1. boron phosphide [P6$_3$/mmc], +1.5% biaxial strain in (0001), no Poisson relaxation: GFN1-xTB (tight binding) (remark: doubtful) orientationally averaged effective hole mass (harmonic average) 0.536 m_0
2. LuNi2TaO6 [R3]: DFT-r2SCAN Θ$_D$ (elastic) 443.6 K
3. NaAlS$_2$ (sodium aluminum sulfide) [I-42d]: DFT-PBEsol V/N 22.2 Å3/atom
4. IrRh6In [P4/mmm], +3% uniaxial strain along [001], other dimensions held: WC calculated bandgap energy 0.00 eV
5. C$_8$H$_2$Cl$_4$O$_4$ [C2/m], pressure: 1.5 GPa: r²SCAN+rVV10 calculated minimum direct band gap 3.774 eV
6. U-Co-Sn compound UCo$_4$Sn [F-43m], +1% uniaxial deformation along [111]: DFT-HSE06 calculated bandgap energy 0.00 eV
7. CdAlPTe [R3m]: SevenNet-l3i5 (machine-learned potential) V/N 27.1 Å3/atom
8. open-framework silicon (Si24), uniaxially strained by +1.6% along [001], zero transverse strain: PET-OMat-S (machine-learned potential) strain energy per atom 2.290 meV per atom, applied uniaxial stress (σ > 0 for tension) 2.083 GPa